Computed values

r2SCAN+rVV10 run on M-phase (P21/c) Hf0.5Zr0.5O2 (011) film with 16 layers of metal ions and vacuum on both sides, layered order with Hf and Zr each on every other plane, no surface passivation (remark: not checked against measurements) finished: bond length averaged over cation layer 13 counting inward from the surface with the higher vacuum level E_vac = 2.136 Å, bond length averaged over cation layer 14 counting inward from the surface with the higher vacuum level E_vac = 2.131 Å, bond length averaged over cation layer 15 counting inward from the surface with the higher vacuum level E_vac = 2.131 Å, bond length averaged over cation layer 16 counting inward from the surface with the higher vacuum level E_vac = 2.070 Å